Simulation summary

formula & system & functional & remark & quadrupole coupling eQVzz/h of ²⁷Al [MHz] & net spin on the atom (in its Voronoi cell) [electrons] \\
\hline
w-AlN & Be–H complex (Be$_\text{Al}$–H$_\text{i}$), charge -1, spin 1/2, about Cs symmetry, nucleus: Al with 4 N at 1.90 to 1.92 Å and 1 H at 1.94 Å, 1.94 Å from the atom with the most spin, mean of 2 alike & r2SCAN on HSE06 geometries & this charge is never the stable one & 1.31 & 0.005 \\